Simulation summary

We ran r²SCAN on InAuLi2 (space group F-43m) (at 5 GPa) and found that its near-Fermi-level density of states (DOS, window half-width ≈ 0.2 eV) is 0.276 states/eV per atom and its mean Fermi velocity ⟨vF⟩ is 11.53 10⁵ m/s.